DFT results

Calculations on trigonal Al3 As1 Sb2 [#156] with DFT-r2SCAN yield a lattice constant a of 4.240 Å and a lattice constant c of 21.00 Å.
Calculations on tetragonal S1 Se2 Te1 Zn4 [#121] with DFT-r2SCAN yield a lattice constant a of 5.710 Å and a lattice constant c of 11.39 Å.